DFT results

compound & space group & system & method & remark & change in the work function from the clean surface's [eV] \\
\hline
copper & Fm-3m & germanium as a solute on the (111) face, vicinal (332) face without reconstruction, 11.7 Å terraces separated by close-packed B ledges (triangular microfacets), one Ge solute per 7.6 Å of ledge, incorporated in place of an edge Cu atom & PBEsol & converged only to about 0.04 eV & 0.09 \\
aluminum & Fm-3m & silicon as a solute on the (111) face, Si adsorbed against a close-packed step (type B, triangular microfacet), adatom spacing 8.5 Å along the step, unreconstructed vicinal (332) with 13.1 Å terraces & PBEsol & converged only to about 0.04 eV & 0.08 \\